Computed values

crystal & symmetry & system & functional & remark & result \\
\hline
gas-phase ligand exchange between TaI$_{5}$ and SiCl$_{4}$ to form TaClI$_{4}$ and SiCl$_{3}$I & - & - & PBE0-D3(BJ)//ωB97X-D3(BJ) & not checked against measurements & ΔH of reaction at 298 K 3.9 kJ mol⁻¹ \\
bilayer of PtSSe (Se-Pt-S from the bottom) on PtSSe (S-Pt-Se from the bottom) in AbC CbA stacking & - & stacking written from the bottom layer up, anion sites capitalized & optB86b-vdW & not checked against measurements; sensitive to the choice of valence shells & total energy relative to the AbC AcB stacking 103.93 meV per unit cell; d$_{int}$ (distance between the layers' facing atomic planes) 3.783 Å \\
gaseous Mn(C2H12B2N)2 (C2H12B2N has SMILES [BH3-][N+]([BH3-])(C)C) & - & from the crystal with space group I-42d, 4 formula units per primitive cell & r²SCAN on an unrelaxed geometry taken from a crystal & - & E[S = 3/2] − E[S = 5/2] 176 kJ mol⁻¹; E[S = 1/2] − E[S = 5/2] 208 kJ mol⁻¹ \\
the reaction Si2Cl6* → SiCl2SiCl3* + Cl* on Ni/Si-terminated NiSi(111) precovered with 1.3 iPr-amd per nm² & - & 1.54 nm² cell, iPr-amd: N,N'-diisopropylacetamidinate & optB88-vdW//rev-vdW-DF2 & the same calculation in rev-vdW-DF2 missed its lab check on clean surfaces' barriers; the clean surface's cell may differ in width & change in transition-state energy from the clean surface, with both energies relative to the gas -0.12 eV \\
oxygen at an interstitial site near the junction of orthorhombic-phase Hf$_{0.5}$Zr$_{0.5}$O$_{2}$(100) and amorphous SiO$_{2}$ & - & 0.1 Å into the orthorhombic Hf0.5Zr0.5O2 from interface 1, bonded to 2 Hf + 1 Zr at charge +1, bonded to 1 Hf + 1 Si + 1 Zr at charge -2 & HISS & one site in one model; a metastable level in HSE06; the defect moves or rebonds away from this site; the same calculation in HSE06 missed its lab check & trap level E$_{t}$(0/-1) referenced to E$_{V}$ of orthorhombic Hf$_{0.5}$Zr$_{0.5}$O$_{2}$ 3.32 eV; trap level E$_{t}$(-1/-2) referenced to E$_{V}$ of orthorhombic Hf$_{0.5}$Zr$_{0.5}$O$_{2}$ 2.15 eV \\
Si(100)(2×1) with two H atoms per dimer (one on each Si) & - & etch step (*Si)2(*SiH)SiF + HF(g) + H2O(g) → (*Si)(*SiH)SiF2 + *SiH + H2O(g) (HF breaking the Si-Si back bond, with H2O as the proton's relay; doped with As; As in place of a subsurface Si, two bonds from the site), lateral cell size: 1.18 nm² & RPBE//r²SCAN+rVV10 & not checked against measurements; a state is metallic, and so sensitive to the k-mesh; for very heavy doping, and the dopant's effect is uncertain by about 0.1 eV & ΔE (separated reactants → separated products) -0.25 eV; E(adsorbed products) − E(separated reactants) -0.24 eV; desorption energy E$_{des}$ of the volatile product -0.01 eV \\
aluminum nitride (AlN) & - & Ca–Mg complex (Ca$_{\mathrm{Al}}$–Mg$_{\mathrm{Al}}$), charge +1, spin 3/2, about Cs symmetry, nucleus: Al with 4 N at 1.86 to 1.89 Å, 1.86 Å from the atom with the most spin, mean of 2 alike & DFT-HSE06 & a state with opposed spins is lower; the ground state is unsure & ²⁷Al C$_{Q}$ -3.68 MHz; η$_{Q}$ 0.82; N↑ − N↓ in the atom's Voronoi cell -0.002 electrons; s-orbital spin population in the atom's PAW sphere -0.003 electrons; site-projected net spin of p character (PAW sphere) -0.006 electrons; N$_{d}$↑ − N$_{d}$↓ in the atom's PAW sphere 0.004 electrons \\
bare Pt(111) surface & - & surface Pt atom (bonded to 9 Pt, and to O of the adsorbate; level with the adsorbate-free surface's top heavy atom) beside intact adsorbed iPrOH, adsorbate coverage of 0.94 per nm² & RPBE ΔSCF on r²SCAN+rVV10 geometries & - & Pt 4f7/2 core-level binding energy relative to E$_{F}$ (calibrated against one experimental peak) 70.95 eV; Pt 4f7/2 binding energy shift relative to the substrate peak -0.12 eV \\
(-111)-oriented monoclinic ZrO$_{2}$ after surface hydroxylation (4.5 × 10¹⁴ OH/cm² in bridging sites) & - & C atom (in C6H17N2OZr; bonded to 3 H and N; one of 2 alike) of the adsorbed product of the step O-Zr(NEtMe)3* + H2O → O-Zr(NEtMe)2(OH)* + HNEtMe (earlier: Zr(NEtMe)4 binds at O-H and loses NEtMe as HNEtMe), adsorbate coverage of 0.75 per nm² & HSE06 ΔSCF on r²SCAN+rVV10 geometries & not checked against measurements; the product may have lower forms & C 1s core-level binding-energy shift relative to C bonded to 3 H and N in gaseous Zr(NEtMe)4, averaged over 4 such atoms -0.60 eV \\
gaseous SbH(tBu)2 & - & name: bis(tert-butyl)hydridoantimony & binary-encounter-Bethe (BEB) theory on G0W0 levels//ωB97X-D3(BJ) & this method missed its lab check & maximum of the total ionization cross section σ$_{ion}$(E) for electron collisions 29.5 Å² \\
amorphous gallium zinc oxide with an atomic Ga:Zn ratio of 1:5 & - & O atom (bonded to 4 Zn at 1.96 to 2.13 Å), undefected host, quenched structure no. 4 & HSE06 on r²SCAN geometries & such values missed their lab check; a learned potential made the glass & ¹⁷O quadrupole coupling C_Q (eQV_zz/h) 2.30 MHz \\
amorphous multicomponent oxide with In, Ga and Zn cations in a mole ratio of 1:2:1 & - & O atom (bonded to 3 In at 2.04 to 2.07 Å), undefected host, quenched structure no. 8 & HSE06 on r²SCAN geometries & such values missed their lab check; a learned potential made the glass & ¹⁷O quadrupole coupling C_Q (eQV_zz/h) 4.04 MHz \\
SiO$_{2}$/Si(111) interface & - & O atom (bonded to 2 Si at 1.62 to 1.64 Å with an angle of 140°; 2.6 Å from the defect's centre; 5.1 Å into the amorphous SiO2 from the other interface) at an O vacancy (charge 0; 5.6 Å into the amorphous SiO2 from the interface) in a stack & r²SCAN ΔSCF on HSE06 geometries & atoms' shifts narrowly missed their lab check; one small model of the interface & E$_{B}$(O 1s, with defect) − E$_{B}$(O 1s, same atom without defect) -0.33 eV \\
Ru(0001) + 1/4 ML O (hcp hollows, 2×2) & - & band of the bend of CH bonded to two C and Pt (mixed with the rock of CH3 bonded to Pt; the 5th highest in wavenumber of 5 such; 3 modes per cell) at the reacting site after the step Pt(MeCp)Me3 → C9H15Pt* + H* (Pt(MeCp)Me3 dissociates at a C-H bond of the ring's methyl), slab model with a cell area of 1.0 nm² & r²SCAN+rVV10 & such values missed their lab check in r2SCAN+rVV10; the product may have lower forms & lowest harmonic frequency in the band 809 cm^-1; harmonic wavenumber of the highest mode in the band 831 cm^-1 \\
CCHCHCC* on Rh(100) & - & - & rev-vdW-DF2 & - & net atoms-in-molecules (AIM) charge of the adsorbate -0.80 e; ΔWF on adsorption, 1.16 nm² per adsorbate -0.45 eV; highest-frequency harmonic mode of the adsorbate 3074 cm^-1 \\
reaction of Sc(CH$_{3}$O)Br$_{2}$ with CH$_{3}$OH to form Sc(CH$_{3}$O)$_{2}$Br and HBr in the gas phase & - & - & collision-limit rate theory on r²SCAN-D4//ωB97X-D3(BJ) & the same calculation in ωB97M-V missed its lab check on rates; no saddle was found, and the real rate may be far lower; the pair may be trapped as a complex & log10 of an upper bound on the high-pressure-limit rate coefficient in cm³ molecule⁻¹ s⁻¹ at 100 °C -14.1; log10 of an upper bound on the high-pressure-limit rate coefficient in cm³ molecule⁻¹ s⁻¹ at 200 °C -13.2; log10 of an upper bound on the high-pressure-limit rate coefficient in cm³ molecule⁻¹ s⁻¹ at 300 °C -12.6; log10 of an upper bound on the high-pressure-limit rate coefficient in cm³ molecule⁻¹ s⁻¹ at 400 °C -12.2 \\
the reaction H2* → 2 H* on Mo(321) precovered with 7.2 Br per nm² & - & 1.11 nm² cell & harmonic transition-state theory on rev-vdW-DF2 & this method missed its lab check on clean surfaces' barriers & log10 of the rate constant of the forward reaction in s⁻¹ at 200 °C 12.8; log10 of the rate constant of the forward reaction in s⁻¹ at 300 °C 12.8; log10 of the rate constant of the forward reaction in s⁻¹ at 400 °C 12.8; lg(k$_{rev}$/s⁻¹) at 300 °C, site-normalised, unit coverages 2.3; log10 of the unblocked reaction probability per gas-surface encounter at 300 °C (no blocking by the layer) -0.5 \\
Si-N bond cleavage in Si(NH$_{2}$)(OH)$_{2}$-NHSiH$_{3}$ (silicon nitride cluster model) by HO$_{2}$⁻ in water, O-O bond of HO$_{2}$⁻ retained & - & 3 extra explicit H2O, [etchant] = 1 M, associative alternative to the lowest pathway found & PBE0-D3(BJ)/SMD//B3LYP-D4 & this method missed its lab check; ωB97M-V's Si-N barriers are far below those from measured etch rates & ΔG‡(25 °C, largest rise from reactants or any earlier minimum) 54.1 kJ mol⁻¹ \\
CH$_{3}$CHCH$_{3}$(ads) → CH$_{3}$CCH$_{3}$(ads) + H(ads) on Al/Cu-terminated η2-CuAl(001) in the b < c < a axis setting & - & - & r²SCAN+rVV10//rev-vdW-DF2 & the same calculation in rev-vdW-DF2 missed its lab check & transition-state energy relative to the adsorbed reactant 1.64 eV \\
theta-Al$_{2}$O$_{3}$ & - & H–H complex (H$_{\mathrm{i}}$–H$_{\mathrm{i}}$), charge +1, spin 1/2, about C1 symmetry, nucleus: H with 1 O at 0.97 Å, part of the defect, 2.94 Å from the atom with the most spin & DD-PBE0 on HSE06 geometries & this charge is never the stable one & isotropic ¹H HFCC a$_{iso}$ 0.10 MHz; electron–nuclear dipolar coupling A$_{dip}$ of ¹H (A∥ = A$_{iso}$ + 2A_dip) 2.21 MHz; N↑ − N↓ in the atom's Voronoi cell -0.001 electrons \\
glassy ZrSiO$_{4}$ & - & reaction Si-O + NH3 → Si-NH2 + H-O of one molecule with one Si-O bond, lowest obtained in a survey of bonds of the same type & r²SCAN on r²SCAN+rVV10 geometries & the same calculation in r2SCAN+rVV10 missed its lab check on reaction energies; a learned potential made the glass; the search is unsure in glasses with a metal & Δ$_{r}$E relative to the infinitely separated molecule and glass, negative if exoergic -0.76 eV \\
monoclinic B$_{4}$C & Cm & Au at an interstitial site & r²SCAN with HSE06 band edges & a lower state may be missing; spin-orbit coupling matters here, and is left out; less sure for a partly filled d or f shell; the host's gap may be too narrow & ε(2-/3-) − E$_{v}$ 2.65 eV; E$_{c}$ − ε(2-/3-) 1.14 eV \\
a single Zr adatom on Al(110) & - & - & r²SCAN+rVV10 & the adatom is metastable, as it's lower once it enters or rearranges the surface & shortest interatomic distance to Al at the equilibrium adsorption site (lowest in energy) 2.74 Å; adsorption height at the most stable site, measured from the clean surface's topmost atom 1.44 Å; Bader charge at the most stable site 0.58 e; adatom local spin magnetic moment, magnitude, by Hirshfeld analysis at the energetically most favorable site 0.00 μ_B \\
hydroxyl-terminated wurtzite ZnO(0001) with bridging OH at a surface density of 5.6 nm⁻² & - & Ga atom (in Cl2Ga; bonded to 2 Cl, and to 2 O of the surface) of the adsorbed product of the step O-H* + GaCl3 → O-GaCl2* + HCl, adsorbate coverage of 0.92 per nm² & PBEsol ΔSCF on r²SCAN+rVV10 geometries & its lab check passed, but had no case like this; the slab has an unscreened polarization field; the slab's own field lowers the top's lines by roughly 0.2 eV against the substrate's; its calibration, in a metal, may not carry over; the product may have lower forms & E$_{B}$(Ga 2p3/2) (adsorbate-free surface E$_{vac}$ = 0, calibrated to one experimental line) 1120.93 eV \\
bare W(110) & - & band of the C-C stretch of CH bonded to two C and W (the 2nd highest in wavenumber of 3 such; one mode per cell) at the reacting site after the step aniline → NHPh* + H* (aniline dissociates at a bond to H), 1.1 nm² cell & r²SCAN+rVV10 & the product may have lower forms & average length of the stretching bonds 1.461 Å; longitudinal interatomic force constant (Cartesian IFC) of the bond 21.8 eV/Å² \\
gaseous Co(CO)2(NO) & - & name: dicarbonyl(nitrosyl)cobalt & G0W0@ωB97X-D3(BJ)//ωB97X-D3(BJ) & not checked against measurements; spin-contaminated & vertical ionization energy from occupied level 1 (counted from the HOMO, degenerate levels as one) 8.1 eV; vertical ionization energy from occupied level 2 (counted from the HOMO, degenerate levels as one) 8.3 eV; vertical ionization energy from occupied level 3 (counted from the HOMO, degenerate levels as one) 8.5 eV; vertical ionization energy from occupied level 4 (counted from the HOMO, degenerate levels as one) 8.8 eV; vertical ionization energy from occupied level 5 (counted from the HOMO, degenerate levels as one) 9.1 eV; vertical ionization energy from occupied level 6 (counted from the HOMO, degenerate levels as one) 9.3 eV \\
amorphous indium gallium oxide with an atomic In:Ga ratio of 1:1 & - & Ga atom (bonded to 4 O; 3.93 Å from the defect) at an O vacancy holding two H (charge 0; as two H on metals; the missing O was bonded to 2 In and 2 Ga; nearest metals Ga at 2.2 Å, Ga at 2.2 Å, In at 2.3 Å, In at 2.8 Å and In at 3.4 Å) & HSE06 on r²SCAN geometries & such values missed their lab check; a learned potential made the glass & ⁷¹Ga quadrupolar coupling constant C_Q 10.4 MHz \\
amorphous multicomponent oxide with In, Ga and Zn cations in a mole ratio of 3:2:1 & - & Zn atom (bonded to 4 O; 2.54 Å from the defect) at interstitial H (charge -1; as a hydroxyl; nearest metals Ga at 2.4 Å, Ga at 2.5 Å, Zn at 2.5 Å, In at 2.7 Å and In at 2.7 Å) & LAK on r²SCAN geometries & such values missed their lab check; a learned potential made the glass; it may ionize in a larger cell; metals trap two of the electrons, and in HSE06 such forms are almost never as stable as charge +1 & C_Q (e²qQ/h) of ⁶⁷Zn 24.7 MHz \\
adsorbed BH$_{2}$ on Ir(211) with preadsorbed F at 14.6 atoms/nm² & - & periodic surface cell of 1.09 square nanometres & optB88-vdW//rev-vdW-DF2 & the same calculation in rev-vdW-DF2 missed its lab check on clean surfaces; the layer rearranges into a higher form than its reference, and a lower one may exist; the layer has a lower arrangement that the search missed & formation energy w.r.t. BH$_{3}$(g) + H$_{2}$(g) -1.60 eV \\
amorphous In-Ga oxide (In:Ga = 3:1) & - & In atom (bonded to 4 O; 3.60 Å from the defect) at an O vacancy holding one H (charge -1; as H on metal; the missing O was bonded to 3 In and 1 Ga; nearest metals In at 2.1 Å, In at 2.2 Å, Ga at 2.5 Å, In at 2.7 Å and In at 3.6 Å) & DFT-r2SCAN & such values missed their lab check, which had only other elements; a learned potential made the glass; it may ionize in a larger cell; metals trap two of the electrons, and in HSE06 such forms are almost never as stable as charge +1 & indium-115 quadrupolar coupling C_Q 227 MHz; asymmetry parameter η of the electric field gradient tensor 0.48 \\
the reaction Ti(HN(CH3)2)(N(CH3)2)Cp(NH)* → Ti(N(CH3)2)Cp(NH)* + HN(CH3)2* on N/Ti-terminated TiN(100) & - & - & RPBE//rev-vdW-DF2 & the top lies below the separated reactants or products & transition-state energy relative to the adsorbed reactant -0.23 eV \\
monoclinic HfO$_{2}$(001) after hydroxylation, with 7.6 bridging OH per nm² & - & recoil ejection of O from the surface, O atom 0.78 Å below the topmost atom, with 2 O-Hf bonds to the surface, recoil along the outward surface normal, 1.06 nm² cell, 0 K & DFT-r2SCAN & - & mean length of its O-Hf bonds to the surface before the kick 1.98 Å; Bader effective charge of the struck oxygen atom before momentum transfer -1.24 e; avg. Bader charge (bonded Hf neighbors, pre-kick) 2.61 e \\